hydroxylated (0001) surface of wurtzite-type ZnO, bearing 5.6 bridging OH groups per square nanometre, reaction O-ZnEt* → O-ZnH* + CH2=CH2 (β-hydride elimination; following O-H* + ZnEt2 → O-ZnEt* + C2H6; the grafted Zn is bonded to one O and one OH of the surface), 1.08 nm² cell by r2SCAN+rVV10 (remark: the polar slab has an unscreened field) → length of the new Zn-H bond in the product 1.64 Å